When unstrained H4NBr (solid, Pm-3m) is measured, the refractive index is 1.712 (at 589 nm). When γ-H4NBr (+0.75% [100] uniaxial strain) is calculated with HSE06+BSE, the ground-state direct-exciton binding energy is 0.575 eV, the optical gap (lowest bright exciton) is 5.082 eV and the index of refraction n at a wavelength of 589 nm accounting for electron-hole attraction is 1.862.
In experiments on unstrained CaCO3 (R-3c), the refractive index is 1.59 (293 K). When calcite CaCO3 (+1.5% (10-10) biaxial strain) is calculated with G0W0+BSE, the ground-state direct-exciton binding energy is 3.098 eV, the optical gap (lowest bright exciton) is 7.222 eV and the index of refraction n at a wavelength of 589 nm accounting for electron-hole attraction is 1.641.